Simulation summary

| Crystal | Functional | Remark | Result |
|---|---|---|---|
| amorphous silicon boron lithium oxide (Si0.67B0.17Li0.16O1.675) | r2SCAN+rVV10 | a learned potential made the glass | mass density 2.233 g/cm³; Young's modulus (Y) 60.7 GPa; average cation coordination number 3.79; mean bond length ⟨d⟩ 1.643 Å; formation energy per atom (E_form) -2.85 eV per atom |
| a-Al19.3Si18.6O54N8.1 | r2SCAN with HSE06's shift | a learned potential made the glass | calculated Tauc gap 5.93 eV; index of refraction (n) for 633 nm light 1.644 |
| amorphous In50Ge30Si20 oxide | DFT-r2SCAN | a learned potential made the glass | static k value 10.3 |
| amorphous scandium tantalum hafnium oxide (Sc0.44Ta0.31Hf0.25O1.935) | r2SCAN with HSE06's shift | a learned potential made the glass | calculated Tauc gap 4.96 eV; index of refraction (n) for 633 nm light 2.088 |
| a-Hf22.4Al9Zr5.1La2.8O36.4N24.3 | r2SCAN+rVV10 | a learned potential made the glass | mass density 7.685 g/cm³; Young's modulus (Y) 138 GPa; average cation coordination number 5.53; mean bond length ⟨d⟩ 2.114 Å; formation energy per atom (E_form) -2.76 eV per atom |
| a-Si:H (42 at.% H, density 2.069 g/cm³) | r2SCAN with HSE06's shift | a learned potential made the glass; this method failed a lab check: refractive index | index of refraction (n) for 633 nm light 3.398 |
| amorphous indium tin tungsten oxide (In0.56Sn0.3W0.14O1.86) | DFT-r2SCAN | a learned potential made the glass | static k value 14.5 |
| amorphous niobium aluminum titanium germanium oxide (Nb0.33Al0.29Ti0.2Ge0.18O2.02) | r2SCAN with HSE06's shift | a learned potential made the glass | calculated Tauc gap 4.25 eV; index of refraction (n) for 633 nm light 2.033 |
| amorphous Zn66In34 oxide | r2SCAN with HSE06's shift | a learned potential made the glass | index of refraction (n) for 633 nm light 2.172 |
| amorphous silicon yttrium boron aluminum oxide (Si0.5Y0.24B0.18Al0.08O1.75) | DFT-r2SCAN | a learned potential made the glass | static k value 7.04 |
| amorphous Ge66Si19Nb15 oxide | r2SCAN with HSE06's shift | a learned potential made the glass | calculated Tauc gap 5.00 eV; index of refraction (n) for 633 nm light 1.645 |
| a-(Zr0.61Ti0.39)O2 | DFT-r2SCAN | a learned potential made the glass | static k value 25.0 |